Simulation summary

We ran r²SCAN on tetragonal Na3SbS4 (P-421c) and found that its effective mass of holes in the a–b plane is 1.7 m₀ and its effective mass of holes in the c direction is 1.3 m₀.
We ran r²SCAN on RbAmO2 (P63/mmc) and found that its optical dielectric constant (real part, 633 nm) is 4.8 and its imaginary part of the dielectric constant at a wavelength of 633 nm is 0.93.
When La4SnAsSe2 (P2/m) is calculated with r²SCAN+rVV10, the density of states at the Fermi energy is 0.30 per eV per atom.
We ran r²SCAN+rVV10 on Rb2HgTe (Fm-3m) and found that its formation energy per atom is -0.90 eV/atom.